First-principles data

tetragonal AlInP2(112) [zincblende (110)] deposited on tetragonal InGaP2(112) [zincblende (110)], coincidence cell 2 / hybrid DFT (HSE06) (remark: not checked against measurements) / Ev(AlInP2) - Ev(InGaP2) -0.24 eV / Ec(AlInP2) - Ec(InGaP2) 0.15 eV
orthorhombic ZnSb(001) deposited on cubic KBr(100) / r2SCAN+rVV10 with HSE06 band edges / Ev(ZnSb) - Ev(KBr) 2.56 eV / Ec(ZnSb) - Ec(KBr) -2.30 eV
Pnma Sb2S3(100) on F-43m AlP(110) / r2SCAN+rVV10 with HSE06 band edges / Ev(Sb2S3) - Ev(AlP) -0.20 eV / Ec(Sb2S3) - Ec(AlP) -0.68 eV
P41212 TeO2(101) on R-3c CaCO3(0001) / r2SCAN+rVV10 with HSE06 band edges / Ev(TeO2) - Ev(CaCO3) -0.19 eV / Ec(TeO2) - Ec(CaCO3) -3.19 eV